Calculated properties

CoPdGe2Si2 in R3m, (11-20) surface, 4.0 Å film | vdW-DF-cx | calculated band-gap energy 0.00 eV